Crystal	Space group	Functional	Result
GdCuHg2Cd12S16	I-42m	r²SCANh	density 5.11 g/cm³; energy above competing phases 48 meV/atom
SrIr4Zn8	I4/mmm	DFT-r2SCAN	shear modulus 58 GPa; Young's modulus 150 GPa
BaLaGaTiO6	P21/m	DFT-r2SCAN	volume 12.3 Å³/atom
Pd2RhTe2Se	Pnma	DFT-PBEsol	formation energy -0.33 eV/atom